DFT results

- gaseous SnMe3(SMe)⁻, doublet, anion of: (methanethiolato)trimethyltin: ωB97X-D3(BJ) (remark: the ion is at best metastable) zero-point energy 3.918 eV
- a-In–Ga–Zn–O with cation ratio In:Ga:Zn = 1:2:1, O atom (bonded to 2 In and 1 Ga; 2.95 Å from the defect) at an O vacancy (charge +2; the missing O was bonded to 2 In and 1 Ga; nearest metals Ga at 2.0 Å, In at 2.0 Å, In at 2.9 Å, In at 3.4 Å and Ga at 3.5 Å): LAK on r²SCAN geometries (remark: such values missed their lab check; a learned potential made the glass; includes a lasting rearrangement of the glass) quadrupole coupling C_Q of ¹⁷O 4.13 MHz
- InAs (F-43m) with Ge replacing 1.56% of the As atoms (2.8×10²⁰ cm⁻³), neutral dopant repeated periodically, cell clamped at the dopant-free r2SCAN+rVV10 lattice, SO coupling ignored: LAK on r²SCAN geometries (remark: the same calculation in HSE06 missed its lab check) computed change in the band gap on doping (between the host-like band edges) -0.047 eV
- the reaction H2* + Cl* → HCl* + H* on Rh(111) precovered with 7.0 Cl per nm², 1.01 nm² cell: r²SCAN+rVV10//rev-vdW-DF2 (remark: not checked against measurements; the slab's lower magnetic state isn't used) reaction energy (each species adsorbed separately) -0.24 eV
- surface reaction Al(C2H5)3(a) → Al(C2H5)2(a) + C2H5(a) on Al-terminated θ-CuAl2(001) in the presence of preadsorbed Cl (8.2 atoms nm⁻²), in-plane cell area 1.46 nm²: harmonic transition-state theory on RPBE//rev-vdW-DF2 (remark: the surface itself rearranges; may be too fast, as any rise to the separated fragments isn't counted; the reactant is unbound in this method, so this means little) log10 of the forward rate constant in s⁻¹ (200 °C) 0.6, log10 of the forward rate constant in s⁻¹ (300 °C) 2.5, log10 of the forward rate constant in s⁻¹ (400 °C) 3.8
- the gas-phase dissociative ionization e⁻ + AlHI → AlH⁺ + I + 2 e⁻: PBE0-D3(BJ)//ωB97X-D3(BJ) (remark: not checked against measurements) thermochemical threshold energy at 0 K 10.52 eV
- bare Al(111), surface Al atom (bonded to Al, and to 2 O, Cl and Mo of the adsorbate; 2.0 Å above the adsorbate-free surface's top heavy atom) beside the adsorbed product of the step MoO2Cl* → MoO2* + Cl* (earlier: MoO2Cl2 dissociates at its bond to Cl), coverage 0.91 per nm²: r²SCAN ΔSCF on r²SCAN+rVV10 geometries (remark: its lab check passed, but had no case like this; the product may have lower forms) core-level Al 2p3/2 binding energy (from the Fermi level, calibrated to one measured line) 73.77 eV, core-level Al 2p3/2 binding-energy shift (relative to the substrate's own line) 1.12 eV, initial-state part of the Al 2p3/2 shift (relative to the substrate's own line) 0.04 eV, final-state (screening) part of the Al 2p3/2 shift (relative to the substrate's own line) 1.08 eV
- Si(111), with one H on each top Si atom, etch step (*Si)SiHCl2 + HF(g) → *SiH + SiHCl2F(g) (HF breaking the last Si-Si back bond), 1.15 nm² cell: HSE06-D3(BJ)//r²SCAN+rVV10 (remark: r2SCAN+rVV10 missed its lab check on barriers) activation barrier (from the adsorbed state) 1.66 eV, transition-state energy (relative to the separated reactants) 1.47 eV, reverse barrier (from the adsorbed products) 2.53 eV